First-principles data

| formula | symmetry | theory | result |
|---|---|---|---|
| monoclinic RbRe2O4F7 | P2/c | r2SCAN+rVV10 | average Bader charge of Rb 0.94 e; average Bader charge of Re 3.22 e; average Bader charge of O -0.72 e; average Bader charge of F -0.64 e |
| monoclinic AgAu2Sn8 | C2/m | r2SCAN meta-GGA | average Bader charge of Ag -0.33 e; average Bader charge of Au -0.91 e; average Bader charge of Sn 0.27 e |
| tetragonal Cr3P | I-4 | r2SCAN meta-GGA | average Bader charge of Cr 0.51 e; average Bader charge of P -1.53 e |
| orthorhombic Ag2ThBr6 | Pnnm | r2SCAN+rVV10 | average Bader charge of Ag 0.53 e; average Bader charge of Th 2.45 e; average Bader charge of Br -0.59 e |
| triclinic MgNi2AsO6 | P1 | r2SCAN+U | average Bader charge of Mg 1.77 e; average Bader charge of Ni 1.40 e; average Bader charge of As 2.85 e; average Bader charge of O -1.24 e |
| hexagonal Na2S (sodium sulfide) | P63/mmc | r2SCAN meta-GGA | average Bader charge of Na 0.83 e; average Bader charge of S -1.66 e |
| Ba2GaTe | Cmcm | r2SCAN+rVV10 | average Bader charge of Ba 1.28 e; average Bader charge of Ga -1.15 e; average Bader charge of Te -1.42 e |
| orthorhombic BaNiZrS3 | Cmcm | r2SCAN meta-GGA | average Bader charge of Ba 1.44 e; average Bader charge of Ni 0.26 e; average Bader charge of Zr 2.05 e; average Bader charge of S -1.25 e |
| monoclinic LiNiPaSe3 | P21/m | r2SCAN meta-GGA | average Bader charge of Li 0.90 e; average Bader charge of Ni 0.06 e; average Bader charge of Pa 2.02 e; average Bader charge of Se -0.99 e |
| triclinic BaSr2Ge3O9 | P-1 | r2SCAN meta-GGA | average Bader charge of Ba 1.65 e; average Bader charge of Sr 1.67 e; average Bader charge of Ge 2.41 e; average Bader charge of O -1.36 e |
| NiWO4 | P21/c | r2SCAN+U | average Bader charge of Ni 1.40 e; average Bader charge of W 3.23 e; average Bader charge of O -1.16 e |
| Nd2AlO3N | I4mm | r2SCAN meta-GGA | average Bader charge of Nd 2.07 e; average Bader charge of Al 2.57 e; average Bader charge of O -1.58 e; average Bader charge of N -1.99 e |
| monoclinic K2BaUI8 | P2/m | r2SCAN+U | average Bader charge of K 0.85 e; average Bader charge of Ba 1.54 e; average Bader charge of U 2.06 e; average Bader charge of I -0.66 e |
| orthorhombic Y6Si5 | Ibam | r2SCAN meta-GGA | average Bader charge of Y 1.59 e; average Bader charge of Si -1.91 e |
| triclinic ZnIn2Te2S2 | P1 | r2SCAN+rVV10 | average Bader charge of Zn 0.77 e; average Bader charge of In 1.07 e; average Bader charge of Te -0.53 e; average Bader charge of S -0.92 e |
| orthorhombic Na2LiAlAs2 | Cmce | r2SCAN meta-GGA | average Bader charge of Na 0.83 e; average Bader charge of Li 0.86 e; average Bader charge of Al 1.95 e; average Bader charge of As -2.23 e |
| tetragonal Ba2Pd3In4Sn | P-4m2 | r2SCAN meta-GGA | average Bader charge of Ba 1.27 e; average Bader charge of Pd -0.91 e; average Bader charge of In 0.13 e; average Bader charge of Sn -0.34 e |
| Sr4NiSb3O12 | Im-3m | r2SCAN+U | average Bader charge of Sr 1.65 e; average Bader charge of Ni 1.36 e; average Bader charge of Sb 2.89 e; average Bader charge of O -1.39 e |
| orthorhombic CsIrPoO6 | Imma | r2SCAN meta-GGA | average Bader charge of Cs 0.92 e; average Bader charge of Ir 2.28 e; average Bader charge of Po 2.80 e; average Bader charge of O -1.00 e |
| monoclinic Ni5Pd7 | C2/m | r2SCAN meta-GGA | average Bader charge of Ni 0.28 e; average Bader charge of Pd -0.20 e |
| hexagonal In3Sb | P63/mmc | r2SCAN+rVV10 | average Bader charge of In 0.19 e; average Bader charge of Sb -0.58 e |
| monoclinic CsTi2Cl7 | P21/m | r2SCAN+U+rVV10 | average Bader charge of Cs 0.89 e; average Bader charge of Ti 1.91 e; average Bader charge of Cl -0.67 e |
| monoclinic C9H15CoNO7P2 | Cc | r2SCAN+rVV10 | average Bader charge of N -1.05 e; average Bader charge of H 0.22 e; average Bader charge of Co 1.44 e; average Bader charge of C -0.07 e; average Bader charge of P 3.65 e; average Bader charge of O -1.47 e |
| triclinic CoTi3Sn2(PO4)6 | P1 | r2SCAN+U | average Bader charge of Co 1.51 e; average Bader charge of Ti 2.50 e; average Bader charge of Sn 1.54 e; average Bader charge of P 3.90 e; average Bader charge of O -1.48 e |